formula & case & method & remark & log10 of the defect's diffusivity in cm²/s (charge +2, at 100 °C) & log10 of the defect's diffusivity in cm²/s (charge +2, at 200 °C) & log10 of the defect's diffusivity in cm²/s (charge +2, at 300 °C) & log10 of the defect's diffusivity in cm²/s (charge +2, at 400 °C) \\
\hline
an O vacancy in amorphous InGaZnO4 & 168-atom sample no. 6 & HSE06 (relaxed in HSE06) + transition-state theory with r2SCAN prefactors & a learned potential made the glass; not checked against measurements & -19.7 & -15.7 & -13.3 & -11.6 \\